Simulation summary

At the PET-MAD-S 1.6 (machine-learned potential) level, AuSbS2 (P-1) shows a lowest optical phonon at the zone centre (negative if imaginary) of 33.71 cm⁻¹.